{"formula": "ordered Sn0.5Ge0.5SSe", "sg": "Pm", "case": "2D sheet, 2 ML", "xc": "DFT (LDA)", "remark": "doubtful", "electron affinity (EA) [eV]": 6.22}